Calculated properties

1. Na2Zn(SeO4)2·2H2O (#2): r²SCAN (remark: without LO-TO splitting) highest optical phonon frequency at Γ 3379 cm^-1
2. Cs2La2CeS6 (C2/m): r²SCAN+rVV10 (remark: without LO-TO splitting) highest optical phonon frequency at Γ 273 cm^-1
3. half-Heusler HfPtSn: r²SCAN (remark: without LO-TO splitting) highest optical phonon frequency at Γ 171 cm^-1
4. AlCuF6K (#62): r²SCAN (remark: without LO-TO splitting) highest optical phonon frequency at Γ 683 cm^-1
5. CaGaP (#62): r²SCAN (remark: has imaginary modes; without LO-TO splitting) highest optical phonon frequency at Γ 341 cm^-1
6. schiavinatoite (BNbO4): r²SCAN (remark: without LO-TO splitting) highest optical phonon frequency at Γ 986 cm^-1
7. Mg3VO4 (Cmmm): PBEsol+U (remark: without LO-TO splitting) highest optical phonon frequency at Γ 578 cm^-1
8. SeTe (#1): r²SCAN+rVV10 (remark: without LO-TO splitting) highest optical phonon frequency at Γ 204 cm^-1
9. MoO3 (#33): r²SCAN (remark: without LO-TO splitting) highest optical phonon frequency at Γ 1029 cm^-1 [expt.: MoO3 (Pnma): highest zone-centre phonon 996 cm⁻¹ (298 K, b_u Mo-O stretch, infrared)]
10. As4Ga4HgSe (#160): r²SCAN+rVV10 (remark: without LO-TO splitting) highest optical phonon frequency at Γ 277 cm^-1
11. BaMnPr2S5 (#140): r²SCAN (remark: without LO-TO splitting) highest optical phonon frequency at Γ 385 cm^-1
12. CsN2V (#227): r²SCAN (remark: without LO-TO splitting) highest optical phonon frequency at Γ 1036 cm^-1
13. CdMn3Br8 (R-3m): r²SCAN+U+rVV10 (remark: without LO-TO splitting) highest optical phonon frequency at Γ 214 cm^-1
14. OTeZr (#129): r²SCAN+rVV10 (remark: without LO-TO splitting) highest optical phonon frequency at Γ 552 cm^-1
15. BH6N (#36): r²SCAN+rVV10 (remark: without LO-TO splitting) highest optical phonon frequency at Γ 3482 cm^-1
16. Cu2ZnZr (#225): r²SCAN (remark: without LO-TO splitting) highest optical phonon frequency at Γ 224 cm^-1